{"formula": "InAl3Se6", "sg": "Cm", "xc": "PBEsol", "remark": "doubtful", "hole effective mass mh* harmonically averaged over directions [m_e]": 1.241}
{"formula": "Pb7S6Se", "sg": "C2/m", "case": "+1% uniaxial strain along [001]", "xc": "r²SCAN", "hole effective mass mh* harmonically averaged over directions [m_e]": 0.149, "E(ε) − E(0) [meV per atom]": 0.457, "stress along the uniaxial loading direction (positive for tension) [GPa]": 0.546}
{"formula": "ordered Cd0.25Zn0.75O", "sg": "P-43m", "xc": "mBJ", "hole effective mass mh* harmonically averaged over directions [m_e]": 0.898}
{"formula": "AlN", "sg": "F-43m", "case": "at 3 GPa", "xc": "PBEsol", "remark": "doubtful", "hole effective mass mh* harmonically averaged over directions [m_e]": 0.665}
{"formula": "Nb2O5 (niobium pentoxide)", "sg": "Cm", "xc": "r²SCAN", "hole effective mass mh* harmonically averaged over directions [m_e]": 1.996}
{"formula": "In2Al3As5", "sg": "R3m", "xc": "rSCAN", "hole effective mass mh* harmonically averaged over directions [m_e]": 0.219}
{"formula": "GeSi2O6", "sg": "C222", "case": "at 3 GPa", "xc": "r²SCAN", "remark": "doubtful", "hole effective mass mh* harmonically averaged over directions [m_e]": 2.843}
{"formula": "ordered Hf0.5Zr0.25Ti0.25O2", "sg": "P-4m2", "case": "at 1.5 GPa", "xc": "PBE", "remark": "doubtful: the differences between the cells may be largely numerical noise or rounding", "hole effective mass mh* harmonically averaged over directions [m_e]": 1.213}
{"formula": "Y3InGa3AlN8", "sg": "Pm", "case": "+3% uniaxial strain along [001]", "xc": "PBE", "hole effective mass mh* harmonically averaged over directions [m_e]": 2.428, "E(ε) − E(0) [meV per atom]": 5.128, "stress along the uniaxial loading direction (positive for tension) [GPa]": 4.001}
{"formula": "ordered Sn0.5Si4.5C", "sg": "P3", "xc": "PBE", "hole effective mass mh* harmonically averaged over directions [m_e]": 0.324}
{"formula": "Sb3InSe2Te4", "case": "atomically thin sheet", "xc": "PBE", "hole effective mass mh* harmonically averaged over directions [m_e]": 0.544}
{"formula": "Ca2ZrTiO6", "sg": "P4/mmm", "xc": "PBEsol", "remark": "doubtful", "hole effective mass mh* harmonically averaged over directions [m_e]": 1.436}
{"formula": "InGaZnO4", "sg": "R3m", "case": "+1% uniaxial strain along [11-20]", "xc": "PBE", "remark": "doubtful", "hole effective mass mh* harmonically averaged over directions [m_e]": 0.978}
{"formula": "Al3B5N8", "sg": "Pmm2", "case": "at 1 GPa", "xc": "rev-vdW-DF2", "remark": "doubtful", "hole effective mass mh* harmonically averaged over directions [m_e]": 1.227}
{"formula": "KSr2AsCl2", "sg": "P-6m2", "xc": "PBE+D2", "hole effective mass mh* harmonically averaged over directions [m_e]": 0.696}
{"formula": "ScAlN2", "sg": "Cm", "case": "-1% biaxial strain in the (010) plane", "xc": "PBE", "hole effective mass mh* harmonically averaged over directions [m_e]": 2.981, "E(ε) − E(0) [meV per atom]": 2.023, "average in-plane normal stress (+ tensile, − compressive) [GPa]": -2.453}